Computed values

compound	space group	functional	result
tetragonal Pd5Se8	I-4m2, No. 119	HSE06 hybrid DFT	density of states N(E) averaged over approximately E_F ± 0.4 eV 0.230 states/eV per atom
monoclinic Hf3Si4Ta2W2Zr	Pm, No. 6	DFT (PBEsol)	V/N 16.8 Å³/atom